Simulation summary

crystal  system  functional  remark  average in-plane Young's modulus Y2D [N/m]
HfSSe  sheet  GGA-PBEsol  -  75.92
BiSbSeTe2  sheet  r²SCAN  -  60.57
Al2TeSe  sheet  GGA-PBEsol  -  62.38
TlF  sheet  GGA-PBEsol  -  14.36
ZrSnTeS₃  sheet  GGA-PBEsol  doubtful: differences from other cells or methods may come from unequal k-meshes, smearings or other settings  53.38